Calculated properties

| crystal | symmetry | case | functional | remark | result |
|---|---|---|---|---|---|
| magnesium aluminium oxide spinel | Fd-3m, No. 227 | Mo_Mg | DFT-r2SCAN | the spin is unsure | Mo local moment for q = -2 (PAW sphere) 3.11 Bohr magnetons |
| Al7BN8 | Cm, No. 8 | Mo_Al, chemically ordered alloy, 4b site, 4 N neighbors, mean bond length 1.90 Å | DFT-r2SCAN | the spin is unsure | Mo local moment for q = -2 (PAW sphere) 2.20 Bohr magnetons |
| macedonite (lead(II) titanate) | - | Mo_i | DFT-r2SCAN | the spin is unsure; a lower state may be missing | Mo local moment for q = +2 (PAW sphere) 2.55 Bohr magnetons |
| ordered Ga0.125Al0.875N | Cm, No. 8 | Mo_Al, chemically ordered alloy, 4b site, 4 N neighbors, mean bond length 1.89 Å | DFT-r2SCAN | the spin is unsure | Mo local moment for q = -2 (PAW sphere) 3.23 Bohr magnetons |